## C16 Zr2Rh, (101) facet, slab thickness = 10.5 Å
PBEsol results
N(E) within ~0.2 eV of EF: 1.257 states/eV per atom

## monoclinic TiNbSiGe [Cm], (010) facet, slab thickness = 7.2 Å
r2SCAN results
surface energy γ: 1.73 J m-2

## orthorhombic Pd2GeSi [Pmn21], (100) facet, slab thickness = 3.5 Å
rev-vdW-DF2 results
electron work function: 4.93 eV

## WMoN2 [Imm2], (100) surface, 8.6 Å film
r2SCAN results
electron work function: 4.45 eV

## trigonal CoPt3Cu2 [P3m1]
r2SCAN results
remark: doubtful: it includes the strain energy of another functional's geometry
heat of formation: -0.08 eV/atom

## trigonal lead metaantimonate (PbSb2O6) [P-31m]
r2SCAN results
bulk modulus B: 107 GPa

## In3Ga3Se4Te2, 2D form
PBEsol results
hole effective mass (harmonic mean over directions): 0.256 mₑ

## GeAsSe, In incorporated on the Ge sublattice (In(Ge)) (site 2 of 2) in a sheet, sublattice concentration 1/8
LDA results
remark: doubtful
cell spin magnetic moment: 0.944 μ_B

## CdHg2ZnTe4 [Pmm2], In substituting for Cd, 1 in 4
PBE results
unit-cell edge length a: 4.612 Å
unit cell dimension b: 9.255 Å
lattice constant c: 6.572 Å
mean dopant-site bond length (CN = 4): 2.888 Å
per-atom volume change ΔV/V0: 0.811 %

## trigonal AlGaN2 [P3m1], (11-20) facet, slab thickness = 7.9 Å
PBE results
remark: doubtful: it includes the strain energy of another functional's geometry
surface energy γ: 2.02 J m-2

## monoclinic TaPO5 [C2/m]
PBEsol results
mass per unit volume: 5.390 g/cm³
nearest-neighbor distance averaged over all atoms: 1.593 Å
unit-cell edge length a: 8.811 Å
unit cell dimension b: 6.493 Å
lattice constant c: 6.476 Å
β angle of the conventional unit cell: 103.9 deg

## hexagonal NbWS4 [P-6m2], neutral S monovacancy (V(S)) (next to 3 Nb), relative to the pure elements, supercell of 24 atoms
SevenNet-0 (machine-learned potential) results
remark: doubtful: it includes the strain energy of another functional's geometry
E_form: 2.15 eV

## ScSbO4 [I-4], F substituting for O, 6.25% F
PBE0 results
computed HOMO-LUMO gap: 2.801 eV
cell spin magnetic moment: 1 μ_B
largest local magnetic moment (spin contribution): 0.216 μ_B

## monoclinic Cs2SnBrCl2I3 [Cm]
PBE results
mean nearest-neighbor distance dNN(Cl): 2.497 Å
mean nearest-neighbor distance dNN(Br): 2.680 Å

## orthorhombic platinum tetrafluoride (PtF4) [Fdd2], (110) facet, slab thickness = 6.8 Å
AM05 results
ionization energy: 8.10 eV

## ZrTaVSi6 [P2]
PBE results
N(E) within ~0.4 eV of EF: 0.311 states/eV per atom
energy relative to the composition-weighted average of ZrTa2Si6 and ZrV2Si6 in their C222 forms: 6.579 meV/atom

## rutile germanium dioxide [P42/mnm]
r2SCAN results
computed maximum bandgap in the neighbourhood of the Fermi energy: 2.298 eV
computed HOMO-LUMO gap: 2.298 eV
experiment: band gap = 4.68 eV (rutile)

## hexagonal WMo2C3 [P-6m2], neutral N in an interstitial position (N(i)), relative to the pure elements, supercell of 24 atoms
SevenNet-0 (machine-learned potential) results
E_form: 2.98 eV

## orthorhombic Bi2SeSCl2 [Pmc21]
MACE-MPA-0+D3(BJ) (machine-learned potential) results
remark: doubtful: it relaxed to a cell whose proportions differ from the given one's by over 8%
heat of formation: -0.82 eV/atom

## cubic BaPbSO6 [F-43m], (110) facet, slab thickness = 8.8 Å
optB86b-vdW results
remark: doubtful: the cell's symmetry or starting geometry may have kept it from a lower structure
electron work function: 5.83 eV

## α-cristobalite silica [P41212], (001) facet, slab thickness = 7.0 Å
PBEsol results
surface energy γ: 2.06 J m-2
experiment: SiO2 (phase not stated): mean surface energy = 0.287 J/m²

## cuprite (cuprous oxide), (111) facet, slab thickness = 4.9 Å
HSEsol results
EA: 4.11 eV
experiment: Cu2O (cuprite, Pn-3m): electron affinity = 3.1 eV (300 K, approximate value)

## fluorite-type Al2Cu [Fm-3m], (111) surface, 13.2 Å film
r2SCAN results
nearest-neighbor distance averaged over all atoms: 2.455 Å
height difference between the highest and lowest nuclei in the film: 11.20 Å
minimum atomic pair distance r_min: 2.426 Å

## orthorhombic CrMn2GaN [Pmm2]
PBE results
remark: doubtful: it includes the strain energy of another functional's geometry
heat of formation: -0.25 eV/atom